vdW-DF2 gives In4AlP4Sb (space group R3m) (-0.5% [0001] uniaxial strain) a calculated bandgap energy of 0.00 eV.

DFT (PBEsol) predicts that InAuSb (space group F-43m) (at the lattice parameters of InNiSb) has a density of states within about 0.2 eV of the Fermi energy of 0.528 states/eV per atom and an avg. Fermi velocity vF of 7.812 10⁵ m/s.

PBE0 predicts that SrPbTeO6 (space group P312) (on the lattice of SrSnTeO6) has a calculated minimum vertical band gap of 4.688 eV.

PBEsol+DMFT gives Rh3Co4Ni (space group Pm) a calculated bandgap energy of 0.00 eV.

vdW-DF3-opt1 predicts that HfMn2AsP (space group I4mm) (remark: doubtful: it includes the strain energy of another functional's geometry) has an energy difference ΔE with respect to the P4/mmm ordered configuration of -7.231 meV per atom.

DFT-LDA predicts that V2SSe3 (space group Pmn21) (on the lattice of Sn2SSe3) has a total magnetic moment per atom of 0.38 μB per atom.

rev-vdW-DF2 gives Ge3Sn2S3Se7 (space group P3m1) a calculated bandgap energy of 0.00 eV.

DFT (r2SCAN) predicts that CoAu7Si2 (space group I4/mmm) (remark: doubtful: two programs disagree under PBEsol) has a density of states within about 0.2 eV of the Fermi energy of 0.888 states/eV per atom.